r²SCAN with half a core hole gives an O atom (neighbours Ga at 1.86 Å (which has 5 O), Ga at 1.88 Å (5 O), Ga at 1.91 Å (5 O)) in amorphous 1:4:1 indium-gallium-zinc oxide (defect-free, melt-quenched sample 7, broadened by 1 eV, energy scale aligned to the experimental peak of ZnO) (remark: not checked against measurements; a learned potential made the glass) a peak cross-section of the O K-edge absorption (the only peak) of 1.19 Mb.
LAK with a full core hole on r²SCAN geometries predicts that an O atom (neighbours In at 2.05 Å (which has 5 O), In at 2.06 Å (5 O), In at 2.28 Å (6 O)) in amorphous 3:1:1 indium-gallium-zinc oxide (defect-free, melt-quenched sample 5, broadened by 1 eV, energy scale aligned to the experimental peak of ZnO) (remark: not checked against measurements; a learned potential made the glass) has a peak cross-section of the O K-edge absorption (1st of 3 peaks) of 0.97 Mb, a peak cross-section of the O K-edge absorption (2nd of 3 peaks) of 0.57 Mb and a peak cross-section of the O K-edge absorption (3rd of 3 peaks) of 0.56 Mb.
r²SCAN with a full core hole gives an O atom (neighbours In at 2.10 Å (which has 5 O), In at 2.17 Å (6 O), In at 2.24 Å (6 O), In at 2.26 Å (6 O)) in amorphous In-Zn oxide (In:Zn = 5:1) (defect-free, quenched sample 4, 1 eV broadening, energy scale calibrated to ZnO's measured peak) (remark: not checked against measurements; a learned potential made the glass) a peak cross-section of the O K-edge absorption (1st of 4 peaks) of 1.13 Mb, a peak cross-section of the O K-edge absorption (2nd of 4 peaks) of 0.58 Mb, a peak cross-section of the O K-edge absorption (3rd of 4 peaks) of 0.94 Mb and a peak cross-section of the O K-edge absorption (4th of 4 peaks) of 0.49 Mb.
r²SCAN with a full core hole predicts that an O atom (neighbours Ga at 1.84 Å (which has 4 O), Ga at 2.00 Å (5 O), Zn at 2.05 Å (4 O), Zn at 2.18 Å (5 O)) in amorphous 3:2:1 indium-gallium-zinc oxide (defect-free, melt-quenched sample 7, broadened by 1 eV, energy scale aligned to the experimental peak of ZnO) (remark: not checked against measurements; a learned potential made the glass) has a peak cross-section of the O K-edge absorption (1st of 2 peaks) of 1.25 Mb and a peak cross-section of the O K-edge absorption (2nd of 2 peaks) of 0.94 Mb.
r²SCAN with half a core hole predicts that an O atom (of a hydroxyl; neighbours In at 2.16 Å (which has 6 O), In at 2.22 Å (5 O), Zn at 2.28 Å (5 O); H at 0.964 Å; 0.96 Å from the defect) at interstitial H (charge +1; as a hydroxyl; nearest metals In at 2.7 Å, In at 2.8 Å, Zn at 2.8 Å, Zn at 2.8 Å and Ga at 3.1 Å) in amorphous 2:1:3 indium-gallium-zinc oxide (1 eV broadening, energies calibrated against the measured ZnO peak) (remark: not checked against measurements; a learned potential made the glass; includes a lasting rearrangement of the glass) has a peak cross-section of the O K-edge absorption (1st of 2 peaks) of 1.10 Mb and a peak cross-section of the O K-edge absorption (2nd of 2 peaks) of 1.13 Mb.
LAK with a full core hole on r²SCAN geometries predicts that an O atom (of a hydroxyl; neighbours Zn at 1.99 Å (which has 4 O), Zn at 2.01 Å (4 O), Zn at 2.04 Å (4 O); H at 0.971 Å; 0.97 Å from the defect) at interstitial H (charge +1; as a hydroxyl; nearest metals Zn at 2.5 Å, Zn at 2.5 Å, Zn at 2.6 Å, Ga at 3.1 Å and In at 3.6 Å) in amorphous 1:3:6 indium-gallium-zinc oxide (1 eV broadening, energies calibrated against the measured ZnO peak) (remark: not checked against measurements; a learned potential made the glass; includes a lasting rearrangement of the glass) has a peak cross-section of the O K-edge absorption (1st of 3 peaks) of 1.20 Mb, a peak cross-section of the O K-edge absorption (2nd of 3 peaks) of 1.19 Mb and a peak cross-section of the O K-edge absorption (3rd of 3 peaks) of 0.44 Mb.
r²SCAN with a full core hole predicts that an O atom (of a hydroxyl; neighbours Ga at 1.96 Å (which has 4 O), In at 2.20 Å (6 O), In at 2.49 Å (6 O); H at 0.982 Å; 0.98 Å from the defect) at interstitial H (charge +1; as a hydroxyl; nearest metals Zn at 2.4 Å, Ga at 2.5 Å, Ga at 2.6 Å, In at 2.8 Å and In at 3.0 Å) in low-density non-crystalline InGaZnO₄ (mass density 4.75 g/cm³) (1 eV broadening, energies calibrated against the measured ZnO peak) (remark: not checked against measurements; a learned potential made the glass; includes a lasting rearrangement of the glass) has a peak cross-section of the O K-edge absorption (the only peak) of 1.66 Mb.
r²SCAN with a full core hole gives an O atom (neighbours Ga at 1.81 Å (which has 4 O), Ga at 1.96 Å (5 O), In at 2.08 Å (6 O)) in amorphous In-Ga oxide (In:Ga = 2:1) (defect-free, quenched sample 1, 1 eV broadening, energy scale calibrated to ZnO's measured peak) (remark: not checked against measurements; a learned potential made the glass) a peak cross-section of the O K-edge absorption (1st of 2 peaks) of 1.06 Mb and a peak cross-section of the O K-edge absorption (2nd of 2 peaks) of 0.90 Mb.
LAK with a full core hole on r²SCAN geometries gives an O atom (neighbours Ga at 1.85 Å (which has 4 O), Ga at 1.98 Å (5 O), In at 2.13 Å (5 O); 3.13 Å from the defect) at an O vacancy (charge 0; the missing O was bonded to 4 In; nearest metals In at 1.9 Å, In at 2.1 Å, In at 2.2 Å, Ga at 3.3 Å and In at 3.6 Å) in amorphous In-Ga oxide (In:Ga = 1:2) (1 eV broadening, energy scale calibrated to ZnO's measured peak) (remark: not checked against measurements; a learned potential made the glass) a peak cross-section of the O K-edge absorption (1st of 4 peaks) of 0.97 Mb, a peak cross-section of the O K-edge absorption (2nd of 4 peaks) of 1.00 Mb, a peak cross-section of the O K-edge absorption (3rd of 4 peaks) of 0.49 Mb and a peak cross-section of the O K-edge absorption (4th of 4 peaks) of 0.41 Mb.
LAK with a full core hole on r²SCAN geometries predicts that an O atom (of a hydroxyl; neighbours Zn at 2.04 Å (which has 4 O), Zn at 2.05 Å (4 O), In at 2.21 Å (6 O); H at 1.005 Å; 1.01 Å from the defect) at interstitial H (charge +1; as a hydroxyl; nearest metals Zn at 2.3 Å, Zn at 2.4 Å, In at 2.7 Å, Zn at 2.9 Å and Zn at 3.2 Å) in non-crystalline In-Zn oxide of metal composition In:Zn = 1:3 (1 eV broadening, energies calibrated against the measured ZnO peak) (remark: not checked against measurements; a learned potential made the glass; includes a lasting rearrangement of the glass) has a peak cross-section of the O K-edge absorption (1st of 3 peaks) of 1.20 Mb, a peak cross-section of the O K-edge absorption (2nd of 3 peaks) of 1.02 Mb and a peak cross-section of the O K-edge absorption (3rd of 3 peaks) of 0.41 Mb.
LAK with a full core hole on r²SCAN geometries gives an O atom (neighbours In at 2.05 Å (which has 6 O), In at 2.08 Å (6 O), In at 2.15 Å (6 O), Zn at 2.49 Å (5 O)) in amorphous In-Ga-Zn oxide (In:Ga:Zn = 1:1:2) (defect-free, quenched sample 5, 1 eV broadening, energy scale calibrated to ZnO's measured peak) (remark: not checked against measurements; a learned potential made the glass) a peak cross-section of the O K-edge absorption (1st of 3 peaks) of 0.96 Mb, a peak cross-section of the O K-edge absorption (2nd of 3 peaks) of 0.93 Mb and a peak cross-section of the O K-edge absorption (3rd of 3 peaks) of 0.57 Mb.
LAK with a full core hole on r²SCAN geometries gives an O atom (neighbours Ga at 1.79 Å (which has 4 O), Zn at 1.92 Å (3 O), Zn at 1.93 Å (4 O); 2.71 Å from the defect) at an O vacancy (charge 0; the missing O was bonded to 1 Ga and 2 Zn; nearest metals Ga at 1.6 Å, Zn at 1.6 Å, Zn at 1.7 Å, Zn at 3.2 Å and Ga at 3.3 Å) in non-crystalline Ga-Zn oxide of metal composition Ga:Zn = 1:5 (1 eV broadening, energies calibrated against the measured ZnO peak) (remark: not checked against measurements; a learned potential made the glass) a peak cross-section of the O K-edge absorption (the only peak) of 1.10 Mb.
r²SCAN with a full core hole gives an O atom (neighbours Ga at 1.95 Å (which has 6 O), In at 2.00 Å (4 O), In at 2.08 Å (5 O)) in amorphous In-Ga oxide (In:Ga = 3:1) (defect-free, quenched sample 5, 1 eV broadening, energy scale calibrated to ZnO's measured peak) (remark: not checked against measurements; a learned potential made the glass) a peak cross-section of the O K-edge absorption (1st of 5 peaks) of 0.64 Mb, a peak cross-section of the O K-edge absorption (2nd of 5 peaks) of 0.81 Mb, a peak cross-section of the O K-edge absorption (3rd of 5 peaks) of 0.62 Mb, a peak cross-section of the O K-edge absorption (4th of 5 peaks) of 0.66 Mb and a peak cross-section of the O K-edge absorption (5th of 5 peaks) of 0.45 Mb.
r²SCAN with a full core hole gives an O atom (neighbours Ga at 1.84 Å (which has 4 O), Ga at 1.84 Å (4 O), Zn at 1.96 Å (4 O)) in non-crystalline Ga-Zn oxide of metal composition Ga:Zn = 1:2 (defect-free, melt-quenched sample 1, broadened by 1 eV, energy scale aligned to the experimental peak of ZnO) (remark: not checked against measurements; a learned potential made the glass) a peak cross-section of the O K-edge absorption (the only peak) of 1.26 Mb.
r²SCAN with a full core hole gives an O atom (of a hydroxyl; neighbours Zn at 2.11 Å (which has 5 O), Zn at 2.13 Å (4 O), In at 2.32 Å (5 O); H at 0.989 Å; 0.99 Å from the defect) at interstitial H (charge +1; as a hydroxyl; nearest metals Zn at 2.4 Å, Zn at 2.5 Å, Zn at 2.6 Å, In at 2.7 Å and Zn at 3.0 Å) in non-crystalline In-Zn oxide of metal composition In:Zn = 1:2 (1 eV broadening, energies calibrated against the measured ZnO peak) (remark: not checked against measurements; a learned potential made the glass) a peak cross-section of the O K-edge absorption (1st of 2 peaks) of 1.47 Mb and a peak cross-section of the O K-edge absorption (2nd of 2 peaks) of 0.38 Mb.
r²SCAN with half a core hole predicts that an O atom (neighbours Ga at 1.84 Å (which has 4 O), Zn at 1.92 Å (5 O), Zn at 2.02 Å (4 O), Zn at 2.18 Å (4 O)) in non-crystalline Ga-Zn oxide of metal composition Ga:Zn = 2:1 (defect-free, melt-quenched sample 6, broadened by 1 eV, energy scale aligned to the experimental peak of ZnO) (remark: not checked against measurements; a learned potential made the glass) has a peak cross-section of the O K-edge absorption (1st of 4 peaks) of 0.95 Mb, a peak cross-section of the O K-edge absorption (2nd of 4 peaks) of 1.04 Mb, a peak cross-section of the O K-edge absorption (3rd of 4 peaks) of 0.73 Mb and a peak cross-section of the O K-edge absorption (4th of 4 peaks) of 0.52 Mb.
r²SCAN with a full core hole predicts that an O atom (neighbours Ga at 1.87 Å (which has 4 O), Zn at 2.08 Å (4 O), In at 2.18 Å (6 O), In at 2.40 Å (6 O); 2.6 Å from the defect) at an O vacancy (charge +2; the missing O was bonded to 1 In and 2 Ga; nearest metals In at 2.4 Å, Ga at 2.4 Å, Zn at 2.7 Å, Zn at 2.8 Å and Zn at 3.0 Å) in amorphous 1:2:1 indium-gallium-zinc oxide (1 eV broadening, energies calibrated against the measured ZnO peak) (remark: not checked against measurements; a learned potential made the glass) has a peak cross-section of the O K-edge absorption (1st of 2 peaks) of 1.21 Mb and a peak cross-section of the O K-edge absorption (2nd of 2 peaks) of 0.93 Mb.
r²SCAN with a full core hole gives an O atom (neighbours Ga at 1.91 Å (which has 3 O), Ga at 1.98 Å (5 O), Zn at 2.03 Å (4 O), In at 2.29 Å (6 O); 2.97 Å from the defect) at an O vacancy (charge 0; the missing O was bonded to 1 In, 1 Ga and 1 Zn; nearest metals Ga at 1.6 Å, In at 1.6 Å, Zn at 2.0 Å, In at 3.3 Å and Zn at 3.4 Å) in amorphous In-Ga-Zn oxide (In:Ga:Zn = 2:1:2) (1 eV broadening, energy scale calibrated to ZnO's measured peak) (remark: not checked against measurements; a learned potential made the glass) a peak cross-section of the O K-edge absorption (1st of 2 peaks) of 0.89 Mb and a peak cross-section of the O K-edge absorption (2nd of 2 peaks) of 0.87 Mb.
LAK with a full core hole on r²SCAN geometries predicts that an O atom (neighbours Ga at 1.88 Å (which has 5 O), Ga at 1.91 Å (5 O), In at 2.14 Å (4 O)) in non-crystalline In-Ga oxide of metal composition In:Ga = 1:5 (defect-free, melt-quenched sample 7, broadened by 1 eV, energy scale aligned to the experimental peak of ZnO) (remark: not checked against measurements; a learned potential made the glass) has a peak cross-section of the O K-edge absorption (1st of 3 peaks) of 1.36 Mb, a peak cross-section of the O K-edge absorption (2nd of 3 peaks) of 0.46 Mb and a peak cross-section of the O K-edge absorption (3rd of 3 peaks) of 0.42 Mb.
LAK with a full core hole on r²SCAN geometries gives an O atom (neighbours Ga at 1.84 Å (which has 4 O), Zn at 1.93 Å (4 O), Zn at 2.12 Å (4 O), Zn at 2.20 Å (4 O)) in non-crystalline Ga-Zn oxide of metal composition Ga:Zn = 1:1 (defect-free, melt-quenched sample 8, broadened by 1 eV, energy scale aligned to the experimental peak of ZnO) (remark: not checked against measurements; a learned potential made the glass) a peak cross-section of the O K-edge absorption (1st of 2 peaks) of 1.38 Mb and a peak cross-section of the O K-edge absorption (2nd of 2 peaks) of 0.43 Mb.
r²SCAN with a full core hole gives an O atom (neighbours Ga at 1.91 Å (which has 4 O), Ga at 1.93 Å (4 O), Ga at 2.00 Å (4 O); 2.1 Å from the defect) at an O vacancy (charge +2; the missing O was bonded to 3 Ga; nearest metals Ga at 1.9 Å, Ga at 2.8 Å, Ga at 2.9 Å, Ga at 3.1 Å and Ga at 3.6 Å) in non-crystalline Ga-Zn oxide of metal composition Ga:Zn = 5:1 (1 eV broadening, energies calibrated against the measured ZnO peak) (remark: not checked against measurements; a learned potential made the glass; includes a lasting rearrangement of the glass) a peak cross-section of the O K-edge absorption (1st of 2 peaks) of 1.77 Mb and a peak cross-section of the O K-edge absorption (2nd of 2 peaks) of 0.61 Mb.
r²SCAN with a full core hole predicts that an O atom (neighbours In at 2.08 Å (which has 5 O), In at 2.08 Å (5 O), In at 2.18 Å (6 O)) in non-crystalline In-Zn oxide of metal composition In:Zn = 2:1 (defect-free, melt-quenched sample 4, broadened by 1 eV, energy scale aligned to the experimental peak of ZnO) (remark: not checked against measurements; a learned potential made the glass) has a peak cross-section of the O K-edge absorption (1st of 2 peaks) of 0.89 Mb and a peak cross-section of the O K-edge absorption (2nd of 2 peaks) of 0.82 Mb.
LAK with a full core hole on r²SCAN geometries predicts that an O atom (neighbours In at 2.09 Å (which has 5 O), Zn at 2.09 Å (5 O), In at 2.15 Å (6 O), In at 2.20 Å (6 O)) in amorphous In-Ga-Zn oxide (In:Ga:Zn = 5:1:6) (defect-free, quenched sample 7, 1 eV broadening, energy scale calibrated to ZnO's measured peak) (remark: not checked against measurements; a learned potential made the glass) has a peak cross-section of the O K-edge absorption (1st of 4 peaks) of 0.59 Mb, a peak cross-section of the O K-edge absorption (2nd of 4 peaks) of 0.79 Mb, a peak cross-section of the O K-edge absorption (3rd of 4 peaks) of 0.80 Mb and a peak cross-section of the O K-edge absorption (4th of 4 peaks) of 0.34 Mb.
r²SCAN with a full core hole gives an O atom (neighbours Ga at 1.78 Å (which has 4 O), Ga at 1.97 Å (6 O), Ga at 2.00 Å (6 O)) in amorphous Ga2O3 (defect-free, quenched sample 8, 1 eV broadening, energy scale calibrated to ZnO's measured peak) (remark: not checked against measurements; a learned potential made the glass) a peak cross-section of the O K-edge absorption (1st of 3 peaks) of 1.18 Mb, a peak cross-section of the O K-edge absorption (2nd of 3 peaks) of 0.82 Mb and a peak cross-section of the O K-edge absorption (3rd of 3 peaks) of 0.43 Mb.